Calculations on a Cl atom (bonded to 3 Ru of the surface) of reacted SiMe3Cl (split into C3H9Si (on Ru) and Cl (on Ru)) on bare Ru(0001) (coverage 0.99 per nm²) with r²SCAN on r²SCAN+rVV10 geometries (remark: other products may be lower) yield a Bader charge of Cl (ground state) of -0.50 e, a Bader charge of Cl (with the core hole, counting its charge) of -0.04 e and an adsorbate's gain of Bader electrons with the core hole (which overstates the charge transfer) of 0.61. Calculations on an O atom (neighbours Zn at 1.88 Å (which has 4 O), Zn at 1.94 Å (4 O), Zn at 2.00 Å (4 O), In at 2.20 Å (6 O); 2.39 Å from the defect) at interstitial H (charge 0; as H on metal; nearest metals Zn at 1.7 Å, In at 2.3 Å, In at 2.5 Å, In at 3.1 Å and Zn at 3.2 Å) in amorphous multicomponent oxide with In, Ga and Zn cations in a mole ratio of 5:1:6 with DFT-r2SCAN (remark: a learned potential made the glass; the structure isn't a minimum in HSE06; this form is never the stable one in HSE06) yield a net s spin on the atom (in its PAW sphere) of 0.004 electrons and a net p spin on the atom (in its PAW sphere) of 0.092 electrons.